| compound | system | theory | remark | result |
|---|---|---|---|---|
| gas-phase addition reaction of MoOCl<sub>4</sub> with HCOOH giving Mo(HCOO)(OH)Cl<sub>4</sub> | - | ωB97M-V//ωB97X-D3(BJ) | not checked against measurements | enthalpy of activation at 298 K (singlet pathway, from separated reactants) 105.5 kJ mol⁻¹ |
| gas-phase reaction MoCp2 + Si(OH)(NH2)3 → MoH(OSi(NH2)3)Cp2 | second reactant: a molecular model of a silanol on nitride; surface modeled: silicon nitride | PBE0-D3(BJ)//ωB97X-D3(BJ) | not checked against measurements | enthalpy of activation at 298 K (singlet pathway, from separated reactants) 32.5 kJ mol⁻¹ |
| gas-phase reaction of Zr(N(CH<sub>3</sub>)<sub>2</sub>)4 with Si<sub>2</sub>H<sub>6</sub> to form Zr(N(CH<sub>3</sub>)<sub>2</sub>)3(SiH<sub>3</sub>) and SiH<sub>3</sub>N(CH<sub>3</sub>)<sub>2</sub> | - | PBE0-D3(BJ)//ωB97X-D3(BJ) | not checked against measurements | enthalpy of activation at 298 K (singlet pathway, from separated reactants) 36.0 kJ mol⁻¹ |
| gas-phase abstraction Ni(Me-amd)2 + OH → Ni(CH3NC(CH2)NCH3)(Me-amd) + H2O | Me-amd: N,N'-dimethylacetamidinate | ωB97M-V//ωB97X-D3(BJ) | this method missed its lab check on activation energies | enthalpy of activation at 298 K (doublet pathway, from separated reactants) -65.3 kJ mol⁻¹ |
| the gas-phase protolysis Pt(CH3O)(CH3)(CO)2 + CH3OH → Pt(CH3O)2(CO)2 + CH4 | - | PBE0-D3(BJ)//ωB97X-D3(BJ) | the same calculation in ωB97M-V missed its lab check on activation energies | enthalpy of activation at 298 K (singlet pathway, from separated reactants) 179.2 kJ mol⁻¹ |
| abstraction reaction H + Ir(Me-amd)(CO)<sub>2</sub> → H<sub>2</sub> + Ir(CH<sub>3</sub>NC(CH<sub>3</sub>)NCH<sub>2</sub>)(CO)<sub>2</sub> (gas phase) | Me-amd: N,N'-dimethylacetamidinate | PW6B95-D3(BJ)//ωB97X-D3(BJ) | the same calculation in ωB97M-V missed its lab check on activation energies | enthalpy of activation at 298 K (doublet pathway, from separated reactants) 1.6 kJ mol⁻¹ |
| the gas-phase silylation ZrF4 + SiH2Cl2 → Zr(SiHCl2)F3 + HF | - | ωB97M-V//ωB97X-D3(BJ) | not checked against measurements; the saddle lies below the separated products | enthalpy of activation at 298 K (singlet pathway, from separated reactants) 200.9 kJ mol⁻¹ |
| ligand redistribution SiH<sub>2</sub>I<sub>2</sub>(g) + SiCl(CH<sub>3</sub>)<sub>3</sub>(g) → SiH<sub>2</sub>ClI(g) + SiI(CH<sub>3</sub>)<sub>3</sub>(g) | - | ωB97M-V//ωB97X-D3(BJ) | not checked against measurements | enthalpy of activation at 298 K (singlet pathway, from separated reactants) 161.7 kJ mol⁻¹ |
| the gas-phase ligand exchange Ni(CH2CHCH2)Cp + SiCl(CH3)3 → NiCpCl + Si(CH2CHCH2)(CH3)3 | - | PBE0-D3(BJ)//ωB97X-D3(BJ) | not checked against measurements | H(TS) − H(separated reactants) at 298 K on the triplet (S = 1) surface 137.5 kJ mol⁻¹ |
| ligand redistribution NbH<sub>3</sub>F<sub>2</sub>(g) + SiH<sub>4</sub>(g) → NbH<sub>4</sub>F(g) + SiH<sub>3</sub>F(g) | - | ωB97M-V//ωB97X-D3(BJ) | not checked against measurements; the saddle lies below the separated products | enthalpy of activation at 298 K (singlet pathway, from separated reactants) 86.7 kJ mol⁻¹ |
| Ta(OH)<sub>3</sub>Cl<sub>2</sub> + H<sub>2</sub>O → Ta(OH)<sub>4</sub>Cl + HCl (gas-phase protonolysis) | - | r2SCAN-D4//ωB97X-D3(BJ) | the same calculation in ωB97M-V missed its lab check on activation energies; the saddle lies below the separated products | enthalpy of activation at 298 K (singlet pathway, from separated reactants) -7.0 kJ mol⁻¹ |
| gas-phase reaction MoCp2 + Si(OH)2(OSiH3)2 → MoH(OSi(OH)(OSiH3)2)Cp2 | second reactant: a molecular model of a geminal silanol; surface modeled: silica | r2SCAN-D4//ωB97X-D3(BJ) | not checked against measurements | H(TS) − H(separated reactants) at 298 K on the triplet (S = 1) surface 50.5 kJ mol⁻¹ |
| gas-phase conversion of ReCl<sub>5</sub> to Re(SiH<sub>3</sub>)Cl<sub>4</sub> via silylation by SiH<sub>4</sub> with release of HCl | - | CCSD(T)//ωB97X-D3(BJ) | not checked against measurements; strong spin-orbit coupling is left out; its basis overbinds saddles with such heavy atoms, so the barrier is probably too low | H(TS) − H(separated reactants) at 298 K on the triplet (S = 1) surface 90.8 kJ mol⁻¹ |
| gas-phase ligand exchange Rh(hfac)(CO)2 + Zn(C2H5)2 → Rh(C2H5)(CO)2 + Zn(C2H5)(hfac) | hfac: hexafluoroacetylacetonate | PW6B95-D3(BJ)//ωB97X-D3(BJ) | not checked against measurements | enthalpy of activation at 298 K (singlet pathway, from separated reactants) 13.5 kJ mol⁻¹ |
| the gas-phase addition OsO4 + CH3OH → OsO3(CH3O)(OH) | - | PW6B95-D3(BJ)//ωB97X-D3(BJ) | not checked against measurements | enthalpy of activation at 298 K (singlet pathway, from separated reactants) 97.5 kJ mol⁻¹ |
| gas-phase protolytic ligand exchange between Ta(CH<sub>3</sub>)<sub>3</sub>Cl<sub>2</sub> and CH<sub>3</sub>C(O)OH forming Ta(CH<sub>3</sub>C(O)O)(CH<sub>3</sub>)<sub>2</sub>Cl<sub>2</sub> and CH<sub>4</sub> | - | PW6B95-D3(BJ)//ωB97X-D3(BJ) | the same calculation in ωB97M-V missed its lab check on activation energies | enthalpy of activation at 298 K (singlet pathway, from separated reactants) 0.8 kJ mol⁻¹ |
| the gas-phase protolysis Pt(CH3)Cl(CO)2 + HCl → PtCl2(CO)2 + CH4 | - | PBE0-D3(BJ)//ωB97X-D3(BJ) | the same calculation in ωB97M-V missed its lab check on activation energies | enthalpy of activation at 298 K (singlet pathway, from separated reactants) 113.3 kJ mol⁻¹ |
| gas-phase protolysis Ni(dmap)2 + N2H4 → Ni(NH2NH)(dmap) + Hdmap | Hdmap: 1-dimethylamino-2-propanol, dmap: 1-dimethylamino-2-propoxide | r2SCAN-D4//ωB97X-D3(BJ) | the same calculation in ωB97M-V missed its lab check on activation energies; the saddle lies below the separated products; spin-contaminated; part of the path wasn't followed, so the barrier may be higher | enthalpy of activation at 298 K (singlet pathway, from separated reactants) 54.7 kJ mol⁻¹ |
| gas-phase abstraction Al(N(CH<sub>3</sub>)<sub>2</sub>)3 + H → Al(CH<sub>3</sub>NCH<sub>2</sub>)(N(CH<sub>3</sub>)<sub>2</sub>)2 + H<sub>2</sub> | - | PW6B95-D3(BJ)//ωB97X-D3(BJ) | the same calculation in ωB97M-V missed its lab check on activation energies | enthalpy of activation at 298 K (doublet pathway, from separated reactants) -0.2 kJ mol⁻¹ |
| ligand redistribution SiF<sub>4</sub>(g) + SiH<sub>2</sub>I<sub>2</sub>(g) → SiF<sub>3</sub>I(g) + SiH<sub>2</sub>FI(g) | - | r2SCAN-D4//ωB97X-D3(BJ) | not checked against measurements | enthalpy of activation at 298 K (singlet pathway, from separated reactants) 158.7 kJ mol⁻¹ |